Simulation summary

According to HSE, lanthanum yttrium aluminum oxide (LaYAl2O6) [#121] (-1.5% uniaxial strain along [001]) has a calculated band gap of 5.32 eV.

At the LDA level, intermetallic MnNiAl [#194] (+2% uniaxial strain along [1-100]) shows a calculated band gap of 0.00 eV.

According to GFN1-xTB (tight binding), wurtzite boron nitride (-2.25% biaxial strain in the (0001) plane, other dimensions held) has a calculated band gap of 9.36 eV. As measured, unstrained BN (hexagonal, P63/mmc) has a band gap of 6.4 eV (approximate).

According to GGA-PBE, a two-dimensional crystal of SnW2S5Se has a calculated band gap of 0.00 eV.

At the PBE+D3(BJ) level, magnesium zinc sulfide (MgZn4S5) [#160] (+1.5% biaxial strain in the (0001) plane) shows a calculated band gap of 2.04 eV.

According to HSE06@PBE, WSeTe [P63mc] (-1.5% biaxial strain in the (0001) plane) has a calculated band gap of 1.09 eV.

At the PBE0 level, W3MoSe8 [Pmm2] shows a calculated band gap of 1.96 eV.

According to HSE06@PBE, galena (PbS) [Fm-3m] (started as rocksalt) has a calculated band gap of 0.66 eV. Experimentally, PbS (Fm-3m) has a band gap of 0.42 eV (NaCl type, 300 K, direct).

According to HSE06@PBE, Sn2CO2 [#119] (at 6 GPa) has a calculated band gap of 1.60 eV.

At the GGA-PBEsol level, PbGeSSe [#160] (on the lattice of PbSnSSe) shows a calculated band gap of 0.54 eV.

According to GGA-PBEsol, MgCdZn2O4 [P3m1] (-0.75% biaxial strain in the (0001) plane) has a calculated band gap of 0.37 eV.

At the optB88-vdW level, NbTe2 [R3m] (at 8 GPa) shows a calculated band gap of 0.00 eV. When NbTe2 (phase not stated) at ambient pressure is measured, the band gap is 0 eV (metallic, no gap).